Ti₆AuSb₂ in P6̄2m, #189 | DFT (r2SCAN) | states at the Fermi level per eV per atom of its element (Ti 3d) 1.01 | states at the Fermi level per eV per atom of its element (Au 5d) 0.11 | states at the Fermi level per eV per atom of its element (Sb 5s) 0.004 | states at the Fermi level per eV per atom of its element (Sb 5p) 0.047